Simulation summary

Formula & Case & Method & Remark & Change in adsorption energy relative to the clean surface (positive = weaker binding) [eV] \\
\hline
BH$_3$ adsorbed on F-precovered Ir(211) with 14.6 F atoms per nm² & supercell area of 1.09 nm² & RPBE//rev-vdW-DF2 & the same calculation in rev-vdW-DF2 missed its lab check on clean surfaces; the layer rearranges into a higher form than its reference, and a lower one may exist; an adsorbed state may be short-lived; the layer has a lower arrangement that the search missed & 1.23 \\
RuOF$_4$ adsorbed on B-precovered Ru(0001) with 23.6 B atoms per nm² & supercell area of 1.02 nm² & rev-vdW-DF2 & this method missed its lab check on clean surfaces; it may split as it lands; the layer has a lower arrangement that the search missed; the search may have missed a lower arrangement of the layer; it binds differently on the clean surface & -0.12 \\
HCHO on EtCp-precovered Rh(111) (1.9 EtCp/nm²) & supercell area of 1.57 nm² & rev-vdW-DF2 & this method missed its lab check on clean surfaces; the clean surface's cell may differ in width & 0.11 \\
SiHI$_2$ on the CO-modified Mo$_3$Si(110) slab (silicon termination, initial CO surface density 3.0 per nm²) & supercell area of 1.35 nm² & rev-vdW-DF2 & this method missed its lab check on clean surfaces; an adsorbed state may be short-lived & -0.03 \\
Co(CH$_2$CHCH$_2$)(CO)$_3$ adsorbed on the mixed cobalt/silicon-terminated (100) face of CoSi already covered with 2.6 CH$_2$CHCH$_2$ species per square nanometer & supercell area of 1.56 nm² & RPBE//rev-vdW-DF2 & the same calculation in rev-vdW-DF2 missed its lab check on clean surfaces; an adsorbed state may be short-lived & 1.45 \\